DFT results

Calculations on CdSnSSe (Pmc21) (on the lattice of SnGeSSe) with DFT (LDA) yield a N(E) within ~0.4 eV of E_F of 0.197 states/eV per atom.
With DFT-PBE, we obtain for Al6AgCo3Ni2 (P-3m1) a N(E) within ~0.4 eV of E_F of 0.619 states/eV per atom.
Calculations on AlSb (Cmcm) with DFT-PBEsol yield a N(E) within ~0.4 eV of E_F of 0.323 states/eV per atom and an energy difference ΔE with respect to the zincblende phase of 144.4 meV per atom.
With DFT (r2SCAN), we obtain for TaHfVC3 (P-3m1) (P-3m1 order with 33% unlike pairs) a N(E) within ~0.4 eV of E_F of 0.323 states/eV per atom.
With r2SCAN+D3(BJ), we obtain for ReMoW2S8 (P3m1) (+1.5% shear strain between [1-100] and [0001]) a N(E) within ~0.4 eV of E_F of 0.277 states/eV per atom, a strain energy per atom of 0.225 meV per atom and a τ of 0.268 GPa.
With DFT-PBE, we obtain for AlGa5N5P (P3m1) (+3% biaxial strain in the (0001) plane) a N(E) within ~0.4 eV of E_F of 0.040 states/eV per atom, a strain energy per atom of 21.58 meV per atom and an average of the two in-plane principal stresses (tension taken as positive) of 8.504 GPa.
Calculations on PbTiCSn (P3m1) with DFT (LDA) yield a N(E) within ~0.4 eV of E_F of 0.618 states/eV per atom.
Calculations on Al5BN3P3 (Cm) (at 12 GPa) with DFT-PBE yield a N(E) within ~0.4 eV of E_F of 0.146 states/eV per atom.
With DFT (LDA), we obtain for SnW3Se3Te5 (Pm) a N(E) within ~0.4 eV of E_F of 0.419 states/eV per atom.
With LAK, we obtain for PdCrOSe (Cm) a N(E) within ~0.4 eV of E_F of 0.443 states/eV per atom and a maximum site-projected spin moment of 2.755 μ_B.
Calculations on Ga6NSb5 (Cm) with DFT (r2SCAN) yield a N(E) within ~0.4 eV of E_F of 0.162 states/eV per atom.
Calculations on LiNbO3-type SnMnO3 with DFT-PBE (remark: not the ground state; doubtful) yield a N(E) within ~0.4 eV of E_F of 0.097 states/eV per atom and a spin polarization around the Fermi energy of 71.53 %.
With DFT-PBEsol, we obtain for MoV2S6 (P42/mnm) (at 15 GPa) a N(E) within ~0.4 eV of E_F of 0.601 states/eV per atom.
Calculations on NiPtCo6Fe6 (P4mm) (+3% uniaxial strain along [100], other dimensions held) with DFT-PBE yield a N(E) within ~0.4 eV of E_F of 0.851 states/eV per atom, a spin polarization around the Fermi energy of -60.52 %, a maximum site-projected spin moment of 2.847 μ_B, a strain energy per atom of 7.789 meV per atom and an applied uniaxial stress (σ > 0 for tension) of 6.636 GPa.
With GFN1-xTB (tight binding), we obtain for Nb2S3Se (P3m1) a N(E) within ~0.4 eV of E_F of 1.021 states/eV per atom and an energy difference ΔE with respect to the P-6m2 arrangement having 15% dissimilar-atom pairs of 16.37 meV per atom.
Calculations on MgCr4O8 (F-43m) with DFT-PBE yield a N(E) within ~0.4 eV of E_F of 0.509 states/eV per atom, a spin polarization around the Fermi energy of 99.93 % and a maximum site-projected spin moment of 2.086 μ_B.